First-principles data

Li2InCd (Fm-3m), at p = 2 GPa by PET-OMat-S (machine-learned potential) → polycrystalline P-wave velocity 3.492 km/s, transverse acoustic velocity v_T in polycrystalline form 1.993 km/s, elastic-constant Debye temperature T_D 253.0 K
tantalum dioxide (Pa-3) by MACE-MPA-0 (machine-learned potential) → polycrystalline P-wave velocity 5.970 km/s, transverse acoustic velocity v_T in polycrystalline form 2.497 km/s, elastic-constant Debye temperature T_D 377.9 K
L12 Ag3Au (Pm-3m), on the lattice of Ag3In by SevenNet-l3i5 (machine-learned potential) → polycrystalline P-wave velocity 2.901 km/s, transverse acoustic velocity v_T in polycrystalline form 1.132 km/s, elastic-constant Debye temperature T_D 142.9 K
Co3NiTi4 (Im-3m) by PET-OMat-S (machine-learned potential) → polycrystalline P-wave velocity 5.506 km/s, transverse acoustic velocity v_T in polycrystalline form 2.399 km/s, elastic-constant Debye temperature T_D 340.6 K
vacancy-ordered double perovskite cesium zirconium iodide by MACE-MPA-0 (machine-learned potential) → polycrystalline P-wave velocity 1.568 km/s, transverse acoustic velocity v_T in polycrystalline form 0.868 km/s, elastic-constant Debye temperature T_D 78.97 K
L12 NiPt3 (Pm-3m) by MACE-MPA-0 (machine-learned potential) → polycrystalline P-wave velocity 4.318 km/s, transverse acoustic velocity v_T in polycrystalline form 2.032 km/s, elastic-constant Debye temperature T_D 278.5 K
HfAg3 (Pm-3m) by PET-OMat-S (machine-learned potential) → polycrystalline P-wave velocity 3.377 km/s, transverse acoustic velocity v_T in polycrystalline form 1.246 km/s, elastic-constant Debye temperature T_D 157.7 K
Y2Mn2O7 (Fd-3m) by SevenNet-l3i5 (machine-learned potential) → polycrystalline P-wave velocity 7.621 km/s, transverse acoustic velocity v_T in polycrystalline form 4.167 km/s, elastic-constant Debye temperature T_D 611.9 K
L12 HfRh3 by PET-OMat-S (machine-learned potential) → polycrystalline P-wave velocity 5.220 km/s, transverse acoustic velocity v_T in polycrystalline form 2.843 km/s, elastic-constant Debye temperature T_D 380.5 K [measured: Debye temperature 400 K (Cu3Au type, calorimetric, annealed 3 h at 1700 °C, low-temperature specific heat)]
CuNi2O4 (Fd-3m) by MACE-MPA-0 (machine-learned potential) → polycrystalline P-wave velocity 5.829 km/s, transverse acoustic velocity v_T in polycrystalline form 2.717 km/s, elastic-constant Debye temperature T_D 421.7 K
rock-salt lanthanum nitride (Fm-3m) by PBE → polycrystalline P-wave velocity 5.574 km/s, transverse acoustic velocity v_T in polycrystalline form 3.137 km/s, elastic-constant Debye temperature T_D 391.6 K [measured: Debye temperature 300 K (calorimetric)]
copper by WC (remark: doubtful) → polycrystalline P-wave velocity 5.287 km/s, transverse acoustic velocity v_T in polycrystalline form 2.533 km/s, elastic-constant Debye temperature T_D 377.8 K [measured: longitudinal speed of sound 4800 m/s (298 K, approximate typical value), transverse speed of sound 2.25 km/s (torsion wave in bar), Debye temperature 315 K (fcc, mean value)]
Lu4Bi3P (Pm-3m) by PBE (remark: doubtful) → polycrystalline P-wave velocity 3.208 km/s, transverse acoustic velocity v_T in polycrystalline form 1.787 km/s, elastic-constant Debye temperature T_D 195.2 K
scandium nitride (F-43m), at the lattice parameters of InN by PET-MAD-S 1.6 (machine-learned potential) → polycrystalline P-wave velocity 7.242 km/s, transverse acoustic velocity v_T in polycrystalline form 3.909 km/s, elastic-constant Debye temperature T_D 520.0 K [measured: unstrained ScN (Fm-3m): Debye temperature 721 K]
GaP (F-43m), on the lattice of InP by PET-OMAD-S (machine-learned potential) → polycrystalline P-wave velocity 4.581 km/s, transverse acoustic velocity v_T in polycrystalline form 3.270 km/s, elastic-constant Debye temperature T_D 358.5 K [measured: unstrained GaP (zincblende, F-43m): Debye temperature 445 K]
Sr2TiNbO6 (Fm-3m) by MACE-MPA-0 (machine-learned potential) → polycrystalline P-wave velocity 7.389 km/s, transverse acoustic velocity v_T in polycrystalline form 4.111 km/s, elastic-constant Debye temperature T_D 580.4 K